1. AlClF2 adsorbed on Al/Ir-terminated IrAl(110): rev-vdW-DF2 (remark: this method missed its lab check on binding energies) harmonic-oscillator adsorption free energy at 10 Pa, 200 °C -0.86 eV, harmonic-oscillator adsorption free energy at 10 Pa, 300 °C -0.59 eV, harmonic-oscillator adsorption free energy at 10 Pa, 400 °C -0.32 eV
2. aqueous conversion of Hf(OH)4(H2O)2, HCO3⁻ and H⁺ into Hf(CO3)(OH)2(H2O)3 plus H2O, ligand, in any protonation state: carbonate: PBE0-D3(BJ)/SMD//B3LYP-D4 with no outer waters and a literature proton hydration energy (remark: not checked against measurements, and ωB97M-V/SMD's mean absolute error on binding constants is 8.1 log units) log K at 25 °C 11.3
3. Sc(CH3CH(CH2)CH3)Br2 adsorbed on Al/Sc-terminated Al3Sc(111): rev-vdW-DF2 (remark: this method missed its lab check) formation energy relative to Sc(s), HBr(g), CH4(g) and H2(g) -3.19 eV
4. Si0.5Ge0.5(001)-2×1 with H surface coverage, in-plane lattice constant fixed to that of Si (ε = −2.0%), reaction PH3(g) + H* → PH2* + H2(g) (exchange with a surface group; the two bonds swap partners) at a surface Si atom, 2.36 nm² surface cell: rev-vdW-DF2//r²SCAN+rVV10 (remark: not checked against measurements; one random arrangement of the alloy) adsorption energy before reaction (negative if bound) -0.21 eV, reaction energy with both reactants and products at infinite separation -0.31 eV, energy of reaction from isolated reactants to adsorbed products, before any product desorbs -0.35 eV, ΔE_des of the gaseous product 0.04 eV
5. initially bare TiN(100), after replacing 8.4 N per nm² by 2 O each, reaction N(surface) + O2(g) → 2 O(surface) + 1/2 N2(g), 0.71 nm² cell: rev-vdW-DF2//r²SCAN+rVV10 (remark: not checked against measurements; a rebuilt layer, which a real surface needn't reach) average ΔE of reaction over the coverage range from zero to the present coverage -6.09 eV
6. hafnon (HfO4Si), oxygen divacancy (V_O–V_O), charge +1, spin 1/2, about C2v symmetry, nucleus: Hf with 7 O at 2.03 to 2.25 Å, 3.67 Å from the atom with the most spin, mean of 2 alike: PBEsol on HSE06 geometries (remark: hardly checked against measurements for such a metal; the orbital term is left out, and may be large; the isotropic part lacks core polarization) A_iso(¹⁷⁷Hf) 41.2 MHz, dipolar ¹⁷⁷Hf hyperfine coupling constant T (A∥ = a_iso + 2T) 5.22 MHz
7. amorphous SiO2 with 4.1 OH/nm², inhibitor layer of phenylphosphonic acid (bound by PhPO3H2 + OH* → PC6H6O3* + H2O), 1.45 nm² supercell: HSE06-D3(BJ)//r²SCAN+rVV10 (remark: r2SCAN+rVV10 missed its lab check on layers' densities and losses; one patch of a glass that a learned potential made; the slab has a lower form) saturation coverage, until sites run out or further molecules gain over 0.8 eV less than the first 3.4 molecules per nm²
8. bare copper(111), reaction Hf(OtBu)4 → Hf(OtBu)3* + OtBu* (Hf(OtBu)4 = tetrakis(tert-butoxo)hafnium), 1.48 nm² supercell: r²SCAN+rVV10 (remark: this method missed its lab check on barriers; crowded by its periodic images) ΔE‡ (from the adsorbed state) 0.59 eV, apparent barrier (transition state vs. separated reactants) -1.03 eV
9. pair of neutral Li and Pb atoms in vacuum, lowest electronic state found, relative to the separated-atom limit: scalar-relativistic CCSD(T) (remark: not checked against measurements; lacks spin-orbit coupling, which matters here) energy relative to the separated atoms at R = 1.3 Å 13.07 eV, energy relative to the separated atoms at R = 1.4 Å 9.060 eV, energy relative to the separated atoms at R = 1.5 Å 6.241 eV, energy relative to the separated atoms at R = 1.6 Å 4.048 eV, energy relative to the separated atoms at R = 1.8 Å 1.250 eV, energy relative to the separated atoms at R = 2 Å -0.233 eV
10. free-standing α-Al2O3(10-10) slab (corundum, R-3c) with 8 cation layers, clean slab, indexed to a 4.8 × 4.8 × 13.0 Å bulk cell: one-shot HSE06 on r²SCAN+rVV10 orbitals and geometries (remark: not checked against measurements; the k-mesh can miss a band edge) average ionization potential of the two surfaces 8.09 eV, χ (mean of both faces) 2.55 eV, computed band gap (counting any surface states) 5.54 eV
11. centrosymmetric orthorhombic (Pbcn) HfO2 with Si dopants on 6.25% of the metal sites, in-plane lattice fixed to the polar phase's (111) plane at +3% biaxial strain, most stable orientation of this phase, one Hf30Si2O64 special quasirandom structure: r²SCAN+rVV10 (remark: not checked against measurements) E_rel (reference: monoclinic film) 26.6 meV per formula unit
12. MoF6/SiH3N(CH3)2 thermal ALD of MoSi2 (MoF6 dosed first) on Si-terminated t-MoSi2(112) (t = tetragonal), doses: 10 Pa for 2 s then 100 Pa for 10 s, with 5 s purges: a mean-field microkinetic model on rev-vdW-DF2 (worse than guessing on published processes) (remark: this model missed its lab check; some by-products' volatility is assumed; saturation is unsure, as dense layers rebuild the surface; self-limited growth; the amount may depend on the film's assumed reach; the cycles swing, perhaps falsely, and their mean is taken) net areal density of Mo atoms added per cycle at 200 °C 3.1 atoms/nm², net areal density of Si atoms added per cycle at 200 °C 5.4 atoms/nm²